First-principles data

AuV (P4/mmm) by PBEsol+DMFT → long-time d-shell moment in the paramagnet (maximum over sites) 1.641 μ_B, largest instantaneous d-shell moment m_inst 2.492 μ_B, quasiparticle mass renormalisation 2.822